According to PET-OMat-S (machine-learned potential), barium-site strontium in Ba1 Cu2 O2 (I4₁/amd, tetragonal) (1 in 6) has a substitution energy of -0.18 eV.
At the r²SCAN level, strontium-site lanthanum in Ba1 Ca4 Sr4 (I4/mmm, tetragonal) (1 in 12) shows a substitution energy of 0.52 eV.
At the PET-OMat-S (machine-learned potential) level, aluminum-site indium in Al1 Nb2 Zr1 (P4/mmm, tetragonal) (1 in 8) shows a substitution energy of 0.54 eV.
According to GGA-PBEsol, magnesium-site gold (8-fold site) in ordered Mg₀.₆₂₅Zn₀.₃₇₅ (P6₃/mcm, hexagonal) (1 in 20) has a substitution energy of -0.96 eV.
At the GGA-PBEsol level, tellurium-site antimony (site 2 of 5) in ordered PbSn₄Se₂.₅Te₂.₅ (P1, triclinic) (1 in 10) shows a substitution energy of 0.65 eV.
At the HSE level, indium-site zinc in B1 Hf4 In2 N1 (P-3m1, trigonal) (1 in 8) shows a substitution energy of 0.67 eV.
According to LAK, titanium-site scandium in ordered Hf₀.₅Ti₀.₅O₂ (Pnc2, orthorhombic) (1 in 4) (remark: doubtful: it includes the strain energy of another functional's geometry) has a substitution energy of 1.71 eV.
According to r²SCAN, lead-site iron (3-fold site) in minium (trilead tetraoxide) (1 in 12) has a substitution energy of 0.47 eV.
According to GGA-PBEsol, erbium-site zirconium in ErPt₂ Laves phase (1 in 8) (remark: not the ground state; doubtful) has a substitution energy of 0.89 eV.
At the DFT-LDA level, aluminum-site germanium (site 5 of 6) in Al3 N2 P1 (Cm, monoclinic) (1 in 36) (remark: doubtful: it includes the strain energy of another functional's geometry) shows a substitution energy of 2.71 eV.
According to PET-OMat-S (machine-learned potential), scandium-site zirconium (site 2 of 2) in Ga1 N5 Sc2 Y2 (R3m, rhombohedral) (1 in 6) has a substitution energy of -0.27 eV.
At the r²SCAN level, mercury-site bismuth (site 1 of 2) in Be1 Hg3 S4 (I-42m, tetragonal) (1 in 24) (remark: doubtful) shows a substitution energy of 0.99 eV.
According to MACE-MPA-0 (machine-learned potential), tungsten-site zirconium in hexagonal tungsten monocarbide (P-6m2, hexagonal) (1 in 18) has a substitution energy of 0.37 eV.
At the PET-OMat-S+D3(BJ) (machine-learned potential) level, barium-site europium (10-fold site) in Ba1 Br2 H1 (P2/m, monoclinic) (1 in 8) shows a substitution energy of 0.60 eV.
According to HSE, lanthanum-site hafnium in Al6 La2 Zn3 (P31m, trigonal) (1 in 6) has a substitution energy of 2.13 eV.
At the HSE level, gallium-site platinum in wolframite-type gallium orthotantalate (1 in 4) shows a substitution energy of 5.03 eV.